First-principles data

monoclinic HfO2 (P21/c), P on O's site, on the O site with 3 Hf neighbours at a mean 2.08 Å, net spin 1 μB at charge +6 and 0 μB at charge +5, in a metastable form at charge +5
functional: DD-r²SCAN
remark: it has rearranged away from the named sites; one charge is never the lowest (negative U); an unsure charge correction; one vibration describes it poorly; the host also self-traps holes; such barriers missed their lab check, and real ones can be far lower
classical h⁺ capture barrier (CCD curve crossing, q_initial = +5): 0.04 eV
Marcus barrier for hole capture in charge state +5: 0.02 eV